{"compound": "rhombohedral Ga₃Al₄P₇ (gallium aluminum phosphide)", "space_group": "R3m, no. 160", "system": "with the lattice vectors of Ga₃Al₄As₇", "method": "HSE06", "calculated band gap [eV]": 2.22}
{"compound": "orthorhombic CdSnPAs", "space_group": "I2₁2₁2₁, no. 24", "system": "under biaxial strain of -2% in the (100) plane", "method": "PBEsol", "remark": "without LO-TO splitting", "top optical phonon [cm⁻¹]": 325}